formula & space group & case & method & remark & result \\
\hline
one cobalt atom on an unsupported 1H-WS₂ monolayer with two neighbouring sulfur vacancies on the upper side & - & at the transition state for passing through & r2SCAN+rVV10 & - & structural deformation energy of the sheet 4.32 eV \\
amorphous In-Ga-Zn oxide (In:Ga:Zn = 1:3:2) & - & Ga atom (bonded to 4 O at 1.81 to 1.91 Å) (the higher in coupling of 2 such), defect-free, quenched sample 5 & HSE06 on r2SCAN geometries & such values missed their lab check; a learned potential made the glass; the sign means little, as η is near 1 & nuclear quadrupole coupling constant C_Q of ⁷¹Ga 13.5 MHz \\
a-Ga₂O₃ & - & O atom (bonded to 3 Ga; 2.55 Å from the defect) at an O vacancy (charge 0; the missing O was bonded to 3 Ga; nearest metals Ga at 1.1 Å, Ga at 1.7 Å, Ga at 2.6 Å, Ga at 3.1 Å and Ga at 3.5 Å) & r2SCAN meta-GGA & not checked against measurements; a learned potential made the glass; with the core hole its sign may differ & initial-state O 1s core-level binding energy shift relative to the O average in the defect-free film 0.23 eV; initial-state chemical shift of the O 1s XPS binding energy from the same atom's defect-free value 0.36 eV \\
subsurface interstitial O under the Al/Rh-terminated RhAl(110) surface & - & the most weakly bound atom of an adsorbed layer of 10.6 O atoms/nm² (8 per cell), with the others left on the surface, most stable site up to 2.15 Å deep & r2SCAN+rVV10 on rescaled rev-vdW-DF2 geometries & the same calculation in rev-vdW-DF2 missed its lab check on pure metals; the layer reconstructs the surface, and other reconstructions may be lower; a whole plane shifted sideways, so it may depend on the slab's size; metastable, as a structure with another adatom moved lies lower & relative energy vs. surface O 1.70 eV \\
isolated neutral I–Ba atom pair & - & lowest electronic state found, classical scattering by the repulsive part of the potential, by centre-of-mass energy & scalar-relativistic LDA & not checked against measurements & cross section for momentum transfer at an energy of 100 eV 6.68 Å²; cross section for momentum transfer at an energy of 300 eV 4.05 Å²; cross section for momentum transfer at an energy of 1000 eV 2.18 Å²; cross section for momentum transfer at an energy of 3000 eV 1.15 Å² \\
pristine platinum (111) surface & - & one impact of a neutral 14.3 eV Xe atom, incident at 45° from the normal, on a line that passes 0.70 Å from Pt at the top and 1.57 Å from Pt at the top, slab at 0 K, depths below the host's highest atom, negative above it & r2SCAN molecular dynamics & one trajectory, not a mean & depth of the projectile at t = 90.5 fs -1.59 Å; depth of the projectile at t = 94.6 fs -1.56 Å; depth of the projectile at t = 141.6 fs -2.20 Å; depth of the projectile at t = 187.1 fs -3.08 Å; depth of the projectile at t = 209.8 fs -3.52 Å; depth of the projectile at t = 255.5 fs -4.40 Å \\
free-standing (010) slab of polar orthorhombic (Pca21) HfO₂ with 6 cation layers & - & polar axis c, with 3 H2O taken up on each face per 26 Å² cell & r2SCAN+rVV10 & not checked against measurements & polar displacement at the film center normalized to the bulk value (along the bulk polar direction) 107 %; in-plane polar displacement of cations relative to anions at the film centre (magnitude) 0.308 Å; size of the out-of-plane polar shift between the cation and anion sublattices in the middle of the film 0.000 Å \\
amorphous 2:1:1 indium-gallium-zinc oxide & - & Ga atom (bonded to 5 O; 3.56 Å from the defect) at interstitial H (charge +1; as a hydroxyl; nearest metals Zn at 2.5 Å, In at 2.6 Å, In at 2.7 Å, In at 2.9 Å and In at 3.2 Å) & r2SCAN meta-GGA & not checked against measurements; a learned potential made the glass; without the cell's charged background, about 0.2 eV higher per unit of positive charge; with the core hole its sign may differ & initial-state Ga 1s core-level binding energy shift relative to the Ga average in the defect-free film 0.22 eV; initial-state chemical shift of the Ga 1s XPS binding energy from the same atom's defect-free value 0.01 eV \\
cluster of 6 Ir atoms on a 1L h-BN sheet & - & lowest heaped or upright form & r2SCAN+rVV10 & - & r_min(Ir-Ir) within the cluster 2.32 Å; minimum distance to surface N atoms 2.25 Å; Q_Bader of the cluster 0.02 e; net Hirshfeld spin moment of the cluster 5.7 Bohr magnetons; adhesion energy of the cluster to the support, without cluster relaxation energy (positive = attractive) 2.23 eV \\
α-cristobalite SiO₂(101) with 4.9 Q³ silanols/nm² & - & O atom (in C4H12NO3Si; bonded to C and O) of the adsorbed product of the step O-SiMe2(NMe2)* + O3 → O-SiMe2(NMeCH2-OOOH)* (earlier: SiMe2(NMe2)2 binds at O-H and loses NMe2 as HNMe2), coverage 0.61 per nm² & HSE06 ΔSCF on r2SCAN+rVV10 geometries & not checked against measurements; the product may have lower forms; less sure, as electrons probably drifted into a level that the hole pulls down & ΔBE(O 1s) vs. O bonded to O in O₃(g) -2.16 eV \\
4H-SiC & P6₃mc, no. 186 & (v_Si–P_Si) defect complex, 4H polytype, charge -2, spin 1/2, on the hexagonal site of Si and the quasi-cubic site of Si, about C1 symmetry, nucleus: C with 4 Si at 1.87 to 1.91 Å, 2.93 Å from the atom with the most spin & PBEsol on HSE06 geometries & - & carbon-13 contact hyperfine coupling 13.4 MHz; dipolar part of the ¹³C hyperfine interaction, (A∥ − A_iso)/2 2.97 MHz; Voronoi spin population of the atom 0.028 electrons \\
K_ad on free-standing ML 2H-MoSe₂ & - & - & HSE06 hybrid DFT & a further charge may be stable & favoured charge state q for EF in the middle of the gap 1 e; highest thermodynamically stable charge state 1 e; lower end of the range of stable charges 0.00 e \\